## ZnHf8 (I4/mmm, tetragonal), at 3 GPa
GGA-PBEsol results
density of states within about 0.2 eV of the Fermi energy: 1.012 states/eV per atom

## TiPt2S2Se4 (P3m1), on the lattice of ZrPt2S2Se4
vdW-DF results
density of states within about 0.2 eV of the Fermi energy: 0.234 states/eV per atom

## Sn3Au3AgIn2 (P3m1, trigonal), shear strain of +2.25% between the [11-20] and [0001] directions
r²SCAN results
remark: doubtful
density of states within about 0.2 eV of the Fermi energy: 0.288 states/eV per atom

## Nb3B4 (Immm, orthorhombic), ε_[100] = +1.2%, uniaxial
optPBE-vdW results
density of states within about 0.2 eV of the Fermi energy: 0.299 states/eV per atom

## Cu4AuLa (F-43m, cubic)
DFT-LDA results
density of states within about 0.2 eV of the Fermi energy: 0.490 states/eV per atom

## In3Zr2Hf3 (Immm, orthorhombic), at the lattice parameters of Hf3Ti2In3
r²SCAN results
density of states within about 0.2 eV of the Fermi energy: 0.679 states/eV per atom
modulus of rigidity (Hill average): 55.85 GPa
VRH Young's modulus: 147.9 GPa
ν (Hill average): 0.324
speed of sound (longitudinal, polycrystalline): 4.457 km s⁻¹
shear sound speed (polycrystalline): 2.273 km s⁻¹

## Au3In4Sn (P4mm)
rSCAN results
density of states within about 0.2 eV of the Fermi energy: 0.326 states/eV per atom

## 1T-niobium(IV) selenide, ε_[11-20] = -2.4%, uniaxial
mBEEF results
density of states within about 0.2 eV of the Fermi energy: 0.552 states/eV per atom
average v_F: 4.844 10⁵ m/s

## Mg3Pt2Al4 (C2/m)
TPSS results
density of states within about 0.2 eV of the Fermi energy: 0.298 states/eV per atom

## Al2CoIr2FeSc2 (P-4m2, tetragonal)
r²SCAN results
density of states within about 0.2 eV of the Fermi energy: 0.616 states/eV per atom
spin polarisation of the electronic states near the Fermi level: -22.70 %
maximum spin magnetic moment on a single atom: 2.390 μB

## AgCu4Pd (F-43m, cubic)
GGA-PBEsol results
density of states within about 0.2 eV of the Fermi energy: 0.406 states/eV per atom

## HfYN2 (R-3m, rhombohedral)
mBEEF results
density of states within about 0.2 eV of the Fermi energy: 0.214 states/eV per atom
average v_F: 9.012 10⁵ m/s

## Au3Cr (Pm-3m, cubic), (001) in-plane biaxial strain of -2%
HSE results
density of states within about 0.2 eV of the Fermi energy: 0.215 states/eV per atom
spin polarisation of the electronic states near the Fermi level: -21.27 %
maximum spin magnetic moment on a single atom: 4.125 μB

## Ga2B2N3As (P3m1, trigonal)
HSE results
density of states within about 0.2 eV of the Fermi energy: 0.183 states/eV per atom

## AlTa2C (P6_3/mmc, hexagonal), at 15 GPa
optB86b-vdW results
density of states within about 0.2 eV of the Fermi energy: 0.307 states/eV per atom

## AgAu (R-3m)
MS-B86bl results
density of states within about 0.2 eV of the Fermi energy: 0.272 states/eV per atom
average v_F: 13.46 10⁵ m/s

## HfNbZn6 (P4/mmm)
r2SCAN-L results
density of states within about 0.2 eV of the Fermi energy: 0.489 states/eV per atom

## Nb2Ru3 (I4/mmm)
DFT-LDA results
density of states within about 0.2 eV of the Fermi energy: 0.782 states/eV per atom

## Al4In2CdLa (P4/mmm, tetragonal), ε = +3% along [110], all other strain components zero
GGA-PBEsol results
density of states within about 0.2 eV of the Fermi energy: 0.376 states/eV per atom
energy relative to the unstrained structure: 4.339 meV per atom
uniaxial normal stress (compression negative): 2.050 GPa

## RuMoNb2 (Fm-3m, cubic)
HSE results
density of states within about 0.2 eV of the Fermi energy: 0.322 states/eV per atom
modulus of rigidity (Hill average): 123.8 GPa
VRH Young's modulus: 319.5 GPa
second-order elastic constant C11: 500.8 GPa
second-order elastic constant C12: 130.1 GPa
second-order elastic constant C44: 94.05 GPa

## Ir3Co3Cr2 (Fmmm, orthorhombic), ε_[100] = +1.5%, uniaxial
GGA-PBEsol results
remark: doubtful
density of states within about 0.2 eV of the Fermi energy: 1.005 states/eV per atom
spin polarisation of the electronic states near the Fermi level: 23.96 %
maximum spin magnetic moment on a single atom: 1.538 μB
energy relative to the unstrained structure: 3.004 meV per atom
uniaxial normal stress (compression negative): 4.972 GPa

## In2PdLaSi (I4mm, tetragonal), shear strain of +1.8% between the [001] and [100] directions
GGA-PBEsol results
density of states within about 0.2 eV of the Fermi energy: 0.295 states/eV per atom
energy relative to the unstrained structure: 0.996 meV per atom
shear stress: 0.814 GPa

## MoZr2Mg (P4/mmm, tetragonal), ε_[001] = +0.75%, uniaxial
r²SCAN results
density of states within about 0.2 eV of the Fermi energy: 0.906 states/eV per atom
average v_F: 3.290 10⁵ m/s
energy relative to the unstrained structure: 0.194 meV per atom
uniaxial normal stress (compression negative): 0.370 GPa

## Ti3NbC2N2 (R3m)
HSE results
density of states within about 0.2 eV of the Fermi energy: 0.284 states/eV per atom